DFT results

Q: What does LAK on r2SCAN geometries give for an In atom (bonded to 5 O at 2.06 to 2.23 Å) in low-density amorphous InGaZnO4 (4.75 g/cm³) (defect-free, quenched sample 3) (remark: such values missed their lab check, which had only other elements; a learned potential made the glass)?
A: The QCC C_Q for In-115 is -168 MHz.

Task: estimate the r2SCAN result for an In atom (bonded to 6 O; 3.83 Å from the defect) at interstitial H (charge +1; as a hydroxyl; nearest metals Ga at 2.4 Å, In at 2.5 Å, Ga at 2.5 Å, Zn at 2.6 Å and Ga at 2.9 Å) in In-Ga-Zn oxide (amorphous, 2:2:1 metal atomic ratio) (remark: such values missed their lab check, which had only other elements; a learned potential made the glass).
Answer: QCC C_Q for In-115 233 MHz and η (EFG) 0.30

Task: estimate the HSE06 on r2SCAN geometries result for an In atom (bonded to 5 O; 3.94 Å from the defect) at interstitial H (charge -1; as H on metal; nearest metals In at 1.8 Å, In at 2.1 Å, Zn at 2.6 Å, Ga at 3.1 Å and In at 3.2 Å) in In-Ga-Zn oxide (amorphous, 3:1:2 metal atomic ratio) (remark: such values missed their lab check, which had only other elements; a learned potential made the glass; usually not the lowest form at this charge).
Answer: QCC C_Q for In-115 -222 MHz

Task: estimate the LAK on r2SCAN geometries result for an In atom (bonded to 5 O; 3.73 Å from the defect) at an O vacancy holding one H (charge -1; as H on metal; the missing O was bonded to 2 Ga and 2 Zn; nearest metals Ga at 1.3 Å, Zn at 1.8 Å, Zn at 2.0 Å, Zn at 3.1 Å and Ga at 3.6 Å) in In-Ga-Zn oxide (amorphous, 1:3:6 metal atomic ratio) (remark: such values missed their lab check, which had only other elements; a learned potential made the glass; metals trap two of the electrons, and in HSE06 such forms are almost never as stable as charge +1; includes a lasting rearrangement of the glass).
Answer: QCC C_Q for In-115 248 MHz

Q: What does HSE06 on r2SCAN geometries give for an In atom (with a share of the trapped electrons; neighbours O at 2.20, 2.22, 2.23 and 2.25 Å; nearest metal In at 2.91 Å; 1.82 Å from the defect) at an O vacancy holding one H (charge -1; as H on metal; the missing O was bonded to 2 In, 1 Ga and 1 Zn; nearest metals In at 1.8 Å, In at 1.9 Å, In at 2.7 Å, In at 3.3 Å and Ga at 3.6 Å) in In-Ga-Zn oxide (amorphous, 5:1:3 metal atomic ratio) (remark: such values missed their lab check, which had only other elements; a learned potential made the glass; it may ionize in a larger cell; metals trap two of the electrons, and in HSE06 such forms are almost never as stable as charge +1)?
A: The QCC C_Q for In-115 is 250 MHz and the η (EFG) is 0.69.

Task: estimate the r2SCAN result for an In atom (bonded to 4 O and 1 H; to 5 O without the defect; 2.06 Å from the defect) at an O vacancy holding one H (charge -1; as H on metal; the missing O was bonded to 2 In and 2 Zn; nearest metals Zn at 1.8 Å, Zn at 1.9 Å, In at 2.1 Å, In at 2.5 Å and Zn at 3.6 Å) in In-Ga-Zn oxide (amorphous, 4:2:3 metal atomic ratio) (remark: such values missed their lab check, which had only other elements; a learned potential made the glass; it may ionize in a larger cell; metals trap two of the electrons, and in HSE06 such forms are almost never as stable as charge +1; the sign means little, as η is near 1).
Answer: QCC C_Q for In-115 364 MHz and η (EFG) 0.96

Task: estimate the LAK on r2SCAN geometries result for an In atom (bonded to 5 O; 3.13 Å from the defect) at an O vacancy (charge 0; the missing O was bonded to 3 In; nearest metals In at 1.7 Å, In at 1.9 Å, In at 2.3 Å, In at 3.1 Å and Ga at 3.3 Å) in In-Ga-Zn oxide (amorphous, 2:1:1 metal atomic ratio) (remark: such values missed their lab check, which had only other elements; a learned potential made the glass).
Answer: QCC C_Q for In-115 92 MHz

Task: estimate the r2SCAN result for an In atom (bonded to 6 O; 3.74 Å from the defect) at interstitial H (charge -1; as H on metal; nearest metals In at 1.9 Å, In at 2.0 Å, In at 2.8 Å, In at 2.8 Å and In at 3.3 Å) in amorphous In2O3 (remark: such values missed their lab check, which had only other elements; a learned potential made the glass; usually not the lowest form at this charge; the sign means little, as η is near 1).
Answer: QCC C_Q for In-115 -258 MHz and η (EFG) 0.98

Q: What does r2SCAN give for an In atom (bonded to 5 O; 3.98 Å from the defect) at an O vacancy holding two H (charge +2; as one H on metal and a hydroxyl; the missing O was bonded to 2 In, 1 Ga and 1 Zn; nearest metals Ga at 1.7 Å, In at 2.2 Å, Zn at 2.6 Å, In at 2.7 Å and Ga at 3.7 Å) in amorphous In-Ga-Zn oxide (In:Ga:Zn = 1:3:2) (remark: such values missed their lab check, which had only other elements; a learned potential made the glass)?
A: The QCC C_Q for In-115 is -91 MHz and the η (EFG) is 0.20.

Q: What does LAK on r2SCAN geometries give for an In atom (bonded to 5 O at 2.13 to 2.17 Å) in In-Ga-Zn oxide (amorphous, 4:1:1 metal atomic ratio) (defect-free, quenched sample 1) (remark: such values missed their lab check, which had only other elements; a learned potential made the glass)?
A: The QCC C_Q for In-115 is 209 MHz.

Task: estimate the r2SCAN result for an In atom (bonded to 5 O at 2.03 to 2.30 Å) in In-Ga-Zn oxide (amorphous, 1:1:2 metal atomic ratio) (defect-free, quenched sample 2) (remark: such values missed their lab check, which had only other elements; a learned potential made the glass).
Answer: QCC C_Q for In-115 -219 MHz and η (EFG) 0.68

Task: estimate the HSE06 on r2SCAN geometries result for an In atom (bonded to 5 O at 2.07 to 2.26 Å) in amorphous In-Zn oxide (In:Zn = 5:1) (defect-free, quenched sample 1) (remark: such values missed their lab check, which had only other elements; a learned potential made the glass).
Answer: QCC C_Q for In-115 -161 MHz

Task: estimate the HSE06 on r2SCAN geometries result for an In atom (bonded to 5 O; 3.03 Å from the defect) at interstitial H (charge +1; as a hydroxyl; nearest metals In at 2.7 Å, In at 2.8 Å, In at 2.8 Å, In at 3.0 Å and In at 3.0 Å) in amorphous In-Ga mixed oxide with a molar In-to-Ga ratio of 3:1 (remark: such values missed their lab check, which had only other elements; a learned potential made the glass; includes a lasting rearrangement of the glass).
Answer: QCC C_Q for In-115 128 MHz

Q: What does r2SCAN give for an In atom (with a share of the trapped electrons; neighbours O at 2.10, 2.12, 2.12 and 2.64 Å; nearest metal In at 2.88 Å; 3.46 Å from the defect) at an O vacancy holding one H (charge -1; as H on metal; the missing O was bonded to 2 In, 1 Ga and 1 Zn; nearest metals Zn at 1.9 Å, In at 2.0 Å, In at 2.5 Å, Ga at 2.6 Å and Zn at 3.2 Å) in In-Ga-Zn oxide (amorphous, 2:1:2 metal atomic ratio) (remark: such values missed their lab check, which had only other elements; a learned potential made the glass; metals trap two of the electrons, and in HSE06 such forms are almost never as stable as charge +1)?
A: The QCC C_Q for In-115 is 178 MHz and the η (EFG) is 0.74.

Q: What does HSE06 on r2SCAN geometries give for an In atom (with a share of the trapped electrons; neighbours O at 2.09, 2.13, 2.19 and 2.26 Å; nearest metal Ga at 3.01 Å; 1.82 Å from the defect) at an O vacancy (charge 0; the missing O was bonded to 3 In and 1 Ga; nearest metals Ga at 1.8 Å, In at 1.8 Å, In at 2.2 Å, In at 2.5 Å and Ga at 3.3 Å) in amorphous In-Ga oxide (In:Ga = 1:1) (remark: such values missed their lab check, which had only other elements; a learned potential made the glass)?
A: The QCC C_Q for In-115 is 172 MHz and the η (EFG) is 0.39.

Task: estimate the HSE06 on r2SCAN geometries result for an In atom (neighbours O at 2.09, 2.10, 2.17 and 2.26 Å; H at 1.77 Å; nearest metal In at 3.24 Å; 1.77 Å from the defect) at an O vacancy holding one H (charge +1; as H on metal; the missing O was bonded to 2 In and 1 Ga; nearest metals In at 1.9 Å, In at 2.1 Å, Ga at 2.6 Å, Ga at 3.1 Å and Ga at 3.3 Å) in amorphous In-Ga oxide (In:Ga = 2:1) (remark: such values missed their lab check, which had only other elements; a learned potential made the glass).
Answer: QCC C_Q for In-115 -206 MHz and η (EFG) 0.51